C3OZr4 (space group Cmmm), on the lattice of Ti4C3O | r2SCAN | avg. NN distance r_NN: 2.146 Å | mean bond length between the Zr site and its 6 nearest neighbours: 2.156 Å
AsAuSr (space group P-6m2), on the lattice of SrAuP | r2SCAN | avg. NN distance r_NN: 2.755 Å | mean bond length between the As site and its 3 nearest neighbours: 2.504 Å